Q: What does HSE06-D3(BJ)//r2SCAN+rVV10 with a CCSD(T) cluster correction give for the etch step (*N)SiCl3 + HF(g) → *NH + SiCl3F(g) (HF breaking the last Si-N back bond; once the site has reacted with 2 HCl) on (0001) face of beta-Si3N4 bearing 6.0 chlorine atoms and 6.0 NH groups per square nanometer (computational cell spanning 1.50 nm² in the surface plane) (remark: not checked against measurements; includes the strain of a crowded layer)?
A: The energy of adsorption before reaction (negative = favourable) is -0.18 eV, the energy of the separated products relative to the separated reactants is -1.41 eV, the energy of reaction from infinitely separated reactants to surface-bound products prior to desorption is -1.98 eV and the energy required to desorb the volatile reaction product is 0.56 eV.

Task: estimate the PBEsol result for ruthenium atoms randomly occupying tantalum lattice sites in cubic elemental tantalum (Ta) (Im-3m) (concentration of 3.0 per 100 host sites).
Answer: minimum Ru–Ru nearest-neighbor distance 2.91 Å, closest Ru···Ta contact 2.73 Å and minimum Ta–Ta nearest-neighbor distance 2.77 Å

Task: estimate the LAK on r2SCAN geometries result for a Zn atom (bonded to 4 O; 3.24 Å from the defect) at an O vacancy (charge +2; the missing O was bonded to 2 Ga and 1 Zn; nearest metals Zn at 2.2 Å, In at 2.5 Å, Ga at 2.7 Å, Ga at 3.0 Å and Zn at 3.2 Å) in In-Ga-Zn oxide (amorphous, 2:3:1 metal atomic ratio) (remark: such values missed their lab check; a learned potential made the glass).
Answer: C_Q (e²qQ/h) of ⁶⁷Zn -25.3 MHz

Task: estimate the B3LYP-D4/C-PCM result for the intermediate in the aqueous cleavage of the Si-C bond of SiH-CH2 at a corner of the cage Si4(CH2)6, whose other corners bear H (a cluster model of SiC) by water (3 further explicit waters, in pure water, associative path; at this point: adduct).
Answer: length of the Si–C bond to the leaving group 1.925 Å, new-bond length d(Si–O) 1.816 Å and angle between the newly bound group and the leaving group at the reaction center 120 °

Task: estimate the optB86b-vdW on r2SCAN geometries result for Si diffusion via vacancies in cubic RuTi (Pm-3m) (at a Ti lattice site with a paired Ti vacancy, rich limits bounded by the pure elements or by spontaneously forming vacancies, no competing compounds included) (remark: the same calculation in r2SCAN missed its lab check; an upper bound; diffusion in real samples may be far faster).
Answer: activation energy of diffusion with equilibrium vacancies, Ru-rich 4.60 eV and activation energy of diffusion with equilibrium vacancies, Ti-rich 6.13 eV

Q: What does HISS give for the Au_Si-S_Si associate in diamond cubic elemental silicon (Fd-3m) (net spin moment: 2 μB for charge +1, 1 μB for charge 0) (remark: the spin is unsure)?
A: The generalized coordinate change ΔQ, charge states +1/0 is 2.50 amu^½ Å and the largest single-atom relaxation between charge states +1 and 0 is 0.14 Å.

Q: What does DD-PBE0 on HSE06 geometries give for the Al_Si-F_C associate in 4H-carborundum (4H polytype, charge +1, spin 1/2, on the hexagonal site of Si and the quasi-cubic site of C, about Cs symmetry, nucleus: Si with 4 C at 1.88 to 1.92 Å, 2.91 Å from the atom with the most spin, mean of 2 alike) (remark: this charge is never the stable one; the isotropic part lacks core polarization)?
A: The Fermi-contact hyperfine coupling a for silicon-29 is -19.1 MHz and the axial component b of the ²⁹Si hyperfine tensor (A∥ = a + 2b) is -0.86 MHz.

Task: estimate the LAK on r2SCAN geometries result for an In atom (bonded to 6 O; 3.39 Å from the defect) at an O vacancy (charge +2; the missing O was bonded to 3 In; nearest metals In at 2.3 Å, In at 2.6 Å, Ga at 2.9 Å, In at 3.3 Å and Ga at 3.4 Å) in amorphous In-Ga mixed oxide with a molar In-to-Ga ratio of 2:1 (remark: such values missed their lab check, which had only other elements; a learned potential made the glass).
Answer: ¹¹⁵In NQCC (C_Q) -337 MHz

Task: estimate the binary-encounter-Bethe (BEB) theory on G0W0 levels//ωB97X-D3(BJ) result for gaseous Sb(SMe)3 (name: tris(methanethiolato)antimony) (remark: this method missed its lab check).
Answer: peak electron-impact total ionization cross section (TICS) 27.2 Å²

Q: What does r2SCAN on HSE06 geometries give for the Mg_Al-Cu_i associate in alpha-aluminum(III) oxide (charge +1, spin 1/2, about C1 symmetry, nucleus: Mg with 6 O at 1.91 to 2.08 Å and 1 Cu at 2.20 Å, part of the defect, 2.2 Å from the atom with the most spin) (remark: the isotropic part lacks core polarization)?
A: The isotropic part of the ²⁵Mg hyperfine tensor is 1.22 MHz and the anisotropic ²⁵Mg hyperfine coupling constant b (A∥ = a + 2b) is -0.20 MHz.

Q: What does PBEsol ΔSCF on r2SCAN+rVV10 geometries give for a Cl atom (bonded to Ge; accepting an H bond from O; one of 3 alike) of intact adsorbed GeCl4 on HfO2 (amorphous, 6.7 surface OH per nm²) (coverage 0.84 × 10¹⁴ cm⁻²) (remark: its lab check passed, but had no case like this; one small patch, and a learned potential made the glass; at best metastable, as a reacted form is lower)?
A: The Cl 2p3/2 BE (vs. E_vac of the adsorbate-free surface, one-point calibration to experiment) is 203.02 eV.

Q: What does r2SCAN ΔSCF give for Hf on Ga's site next to interstitial O in beta-Ga2O3 (C2/m) (charge -1, on the Ga site with 6 O at 1.94 to 2.07 Å, atom: Ga with 5 O at 1.89 to 1.91 Å, 1.9 Å from the defect) (remark: such values missed their lab check, which had only other elements)?
A: The Ga 2p binding energy shift with respect to the corresponding site in the pristine bulk is -0.96 eV, the Ga 2p core-level binding energy shift relative to the average over Ga sites in the perfect crystal is -0.91 eV, the initial-state Ga 2p binding-energy shift with respect to the corresponding site in the pristine crystal is -0.95 eV and the core-hole screening component of the gallium 2p XPS chemical shift vs. the same crystallographic site in the defect-free crystal is -0.01 eV.